DFT results

Calculations on beryllium mercury cadmium sulfide (BeHgCdS3) [Imm2, orthorhombic] with PBEsol yield a m_e* of 0.14 mₑ.